Calculated properties

| Formula | Space group | Method | Donor level depth E_C − E_D (hydrogenic model) [meV] | Hydrogenic donor radius [Å] | Static relative permittivity ε_r screening a point charge |
|---|---|---|---|---|---|
| LuWN3 | R3c | DFT (r2SCAN) | 4.9 | 29.2 | 49.6 |
| orthorhombic RbLaCdS3 | Cmcm | r2SCAN+rVV10 | 57.57 | 12.2 | 10.6 |
| orthorhombic CsSm2CuSe4 | Cmcm | DFT (r2SCAN) | 59.2 | 8.3 | 14.9 |
| CaMg2As2 | P-3m1 | r2SCAN+rVV10 | 50.6 | 9.6 | 13.7 |
| niningerite (magnesium sulfide) | - | r2SCAN+rVV10 | 31.5 | 16.2 | 14.0 |
| stannite-type Ag2ZnGeS4 | - | DFT (r2SCAN) | 30.3 | 25.4 | 9.4 |
| Cd2OS | I-42d | DFT (r2SCAN) | 13.6 | 48.5 | 10.9 |
| monoclinic Zn5In2S8 | C2 | DFT (r2SCAN) | 40.2 | 19.8 | 9.1 |
| AgZn2InTe4 | I-42m | r2SCAN+rVV10 | 10.4 | 61.7 | 11.2 |
| AgHg2AlSe4 | I-42m | DFT (r2SCAN) | 2.5 | 155.9 | 18.6 |
| MgBe2Te3 | Cc | r2SCAN+rVV10 | 81.4 | 10.7 | 8.2 |
| Mg2Sn3O8 | P63mc | DFT (r2SCAN) | 64.9 | 12.3 | 9.0 |